First-principles data

At the RPBE level, N at the asymmetric grain boundary (Σ75, 52.2°, (3 -4 0)/(2 -11 10)) in face-centered cubic Cu (lowest arrangement found, 8.34 solute atoms per nm²) (remark: not checked against measurements; the solute changed the boundary's structure; a lower structure may exist) shows a segregation energy from its most stable site in bulk Cu (negative if bound) (mean per solute atom) of -0.87 eV.